* ScGe<sub>2</sub>SbSeS<sub>4</sub> [Cm, monoclinic]: DFT-LDA (remark: doubtful: it includes the strain energy of another functional's geometry) ΔH<sub>f</sub> -0.72 eV per atom
* Ta3V2CN4 [P3m1]: r2SCAN meta-GGA ΔH<sub>f</sub> -1.09 eV per atom
* RuPdSi<sub>2</sub> [Pmc2<sub>1</sub>, orthorhombic]: r²SCAN+rVV10 ΔH<sub>f</sub> -0.62 eV per atom
* MoIrAl [Imma, orthorhombic]: DFT (PBEsol) ΔH<sub>f</sub> -0.35 eV per atom
* Pb7Sn3 [C2/m]: r2SCAN meta-GGA ΔH<sub>f</sub> 0.07 eV per atom
* Rh<sub>3</sub>Pt [I4/mmm, tetragonal]: HSE06 hybrid DFT (remark: doubtful: it includes the strain energy of another functional's geometry) ΔH<sub>f</sub> -0.01 eV per atom
* SrMg2H6 [P4/mmm]: LAK ΔH<sub>f</sub> -0.43 eV per atom
* BiNbO<sub>4</sub> [Cmc2<sub>1</sub>, orthorhombic]: HSE06 hybrid DFT ΔH<sub>f</sub> -2.12 eV per atom
* HfNb2RuN4 [P3m1]: MS0 ΔH<sub>f</sub> -0.69 eV per atom
* Al<sub>4</sub>Se<sub>3</sub>SH<sub>4</sub> [P1, triclinic]: optB88-vdW ΔH<sub>f</sub> -0.62 eV per atom
* NaLiAu2Pb2Te4 [P2]: optB88-vdW ΔH<sub>f</sub> -0.50 eV per atom
* LaYInAl [F-43m, cubic]: SCAN+rVV10 ΔH<sub>f</sub> -0.54 eV per atom